Calculated properties

Calculations on Mg4PdAg2 (R-3m) with MS2 (remark: doubtful: it includes the strain energy of another functional's geometry) yield a heat of formation of -0.29 eV per atom. Calculations on Zn3Al4Ga (R-3m) with r2SCAN yield an a-axis lattice constant of 5.717 angstrom, a c-axis length of 13.19 angstrom, a density ρ of 4.986 g cm⁻³, a mean nearest-neighbour (NN) spacing of 2.749 angstrom, a minimum distance from Zn to its nearest neighbors of 2.749 angstrom and a maximum first-shell bond length around zinc of 2.859 angstrom. Calculations on CuMnGaS3 (P1) (spins up-up-down-down) with r2SCAN yield a maximum atom-resolved spin moment of 4.242 μB and a ΔE vs. the calculation with initially parallel spins of -3.532 meV per Mn atom. With HSE03+SOC, we obtain for SrAuAs (P-6m2) a DOS near E_F (about ±0.2 eV) of 0.173 states/eV per atom and a Fermi-surface average of v_F of 4.038 10⁵ m/s. Calculations on Ba2FePbF6 (P4/mmm) (cell parameters taken from Ba2FePbO6) with HSE06 yield a magnetic moment per atom of 0.24 μB per atom. With HSE06, we obtain for ZrPo (P63/mmc) a heat of formation of -0.41 eV per atom. Calculations on As4Al2NSb5 (Pm) with v2-sregTM yield a calculated band gap E_g of 0.00 eV. Calculations on SiPb (I-4m2) with PBEsol yield a DOS near E_F (about ±0.2 eV) of 0.463 states/eV per atom and a Fermi-surface average of v_F of 12.10 10⁵ m/s. Calculations on In2O3 (indium(III) oxide) (C2/m) ((001) in-plane biaxial strain of -1.5%) with r2SCAN yield an a-axis lattice constant of 13.49 angstrom, a unit cell dimension b of 3.260 angstrom, a c-axis length of 8.409 angstrom, a density ρ of 7.615 g cm⁻³, a mean nearest-neighbour (NN) spacing of 2.128 angstrom and a minimum distance from In to its nearest neighbors of 2.067 angstrom. As measured, unstrained In2O3 (phase not stated) has a density of 7.179 g/cm³ (cubic). With PBEsol, we obtain for TiGeO4 (Cm) a V/N of 11.5 A^3/atom. With SG4, we obtain for Nb3Si2 (P4/mbm) a V/N of 15.6 A^3/atom. With PBEsol, we obtain for MgRh2Zn3Si2 (P3m1) a DOS near E_F (about ±0.2 eV) of 0.188 states/eV per atom. Calculations on Ba2Mg2SiGe (Pmc21) with B3LYP yield a calculated lowest direct band-gap energy E_dir of 0.863 eV and a median optical transition energy of 2.795 eV. With HSE06, we obtain for HfZr6In (Amm2) (under uniaxial strain of -1.6% in the [001] direction) a V/N of 22.8 A^3/atom. Calculations on CaTiGeO5 (C2/c) with r2SCAN yield a calculated lowest direct band-gap energy E_dir of 3.347 eV. Calculations on CdSc2HfO6 (P-6m2) with mBEEF yield a V/N of 13.5 A^3/atom. Calculations on Gd2BiO2 (I4/mmm) (sheared by +1.5% between the [100] and [001] axes) with HSE06 yield a magnetic moment per atom of 2.80 μB per atom. With r2SCAN, we obtain for KRb3Li4Te4 (I4mm) ((001) in-plane biaxial strain of -1.5%) (remark: doubtful) a hole eff. mass (directional harmonic avg.) of 0.820 m_0. With rev-vdW-DF2, we obtain for Sc6SiC2I6 (C2/m) a V/N of 24.5 A^3/atom. Calculations on MgTi3Ru4 (R-3m) with PBEsol yield a DOS near E_F (about ±0.2 eV) of 0.664 states/eV per atom, a modulus of rigidity (Hill average) of 90.93 GPa, an isotropic Young's modulus in the Voigt–Reuss–Hill (VRH) scheme of 237.9 GPa, a C11 of 325.6 GPa, a C12 of 142.4 GPa and a C13 of 153.8 GPa. Calculations on V3FeCo4 (I4/mmm) with PBEsol yield a bulk modulus of 250 GPa. With HSE06, we obtain for Sc2AsBi (P4/mmm) a V/N of 23.8 A^3/atom. With HSE06, we obtain for FeCoPd6 (P4/mmm) ((001)-plane biaxial strain: -2.25%, cell clamped out of plane) a calculated band gap E_g of 0.00 eV. With HSE06+D3(BJ), we obtain for LaYH2I4 (C2/m) (cell parameters taken from LaScH2I4) a calculated band gap E_g of 3.53 eV. Calculations on HfPdCo (I4mm) with r²SCAN+rVV10 yield a V/N of 15.5 A^3/atom. Calculations on NiCo2Sn2 (Pmma) with PBEsol yield a heat of formation of -0.17 eV per atom. Calculations on BaPtIrSi2 (I-4m2) with SCAN (remark: doubtful: it includes the strain energy of another functional's geometry) yield a heat of formation of -0.89 eV per atom. With HSE06, we obtain for InSbF6 (C2/m) (+3% uniaxial deformation along [100], cell otherwise fixed) a calculated band gap E_g of 4.05 eV. Calculations on Ge2Si11C (Imm2) (at a pressure of 3 GPa) with r2SCAN yield a V/N of 18.3 A^3/atom. Calculations on MgFePd6 (I4mm) with r2SCAN yield a density ρ of 10.05 g cm⁻³, a mean nearest-neighbour (NN) spacing of 2.720 angstrom, an a-axis lattice constant of 3.922 angstrom, a c-axis length of 15.44 angstrom and an average Fe-site bond length (12 nearest neighbors) of 2.730 angstrom. With revTPSS, we obtain for SrPd4O8 (R-3m) (remark: doubtful: the average over energy may be far from the value at the Fermi level itself, and can even change the other way) a DOS near E_F (about ±0.4 eV) of 0.788 states/eV per atom. Calculations on WCo2 (C2/m) (on the lattice of TaCo2) with PBEsol yield an isotropic aggregate V_P of 5.277 km s⁻¹, an isotropic aggregate V_S of 2.730 km s⁻¹ and a Θ_D (elastic) of 393.5 K.